Calculated properties

second intermediate in the aqueous oxidation of the Ge-Ge bond of GeH2(OH)-GeH3 (a cluster model of germanium) by H2SO5, 3 further explicit waters, etchant at 1 mol/L, its parts already together, multistep oxidation; at this point: adduct
functional: B3LYP-D4/C-PCM
germanium–germanium separation along the bond to the leaving group: 2.433 Å

the second transition state in the aqueous cleavage of the Ge-Ge bond of GeH2(GeH3)-GeH3 (a cluster model of germanium) by HF2⁻, 6 further explicit waters, etchant at 1 mol/L, direct path with no adduct; at this point: H transfer
functional: B3LYP-D4/C-PCM
germanium–germanium separation along the bond to the leaving group: 3.671 Å
unsigned wavenumber of the imaginary mode: 1182 cm⁻¹

the third transition state in the aqueous cleavage of the Ge-Ge bond of Ge(OH)-Ge at a corner of a ten-atom cage cut from germanium and capped with H, as on a (111) face (a cluster model of germanium) by HF, 3 further explicit waters, etchant at 1 mol/L, associative path; at this point: H transfer
functional: B3LYP-D4/C-PCM
germanium–germanium separation along the bond to the leaving group: 4.211 Å
unsigned wavenumber of the imaginary mode: 600 cm⁻¹

second intermediate in the aqueous cleavage of the Ge-Ge bond of Ge(GeH3)(OH)2-GeH3 (a cluster model of germanium) by OH⁻, 4 further explicit waters, etchant at 1 mol/L, associative path; at this point: with the bond broken and a new group on the center
functional: B3LYP-D4/C-PCM
germanium–germanium separation along the bond to the leaving group: 4.211 Å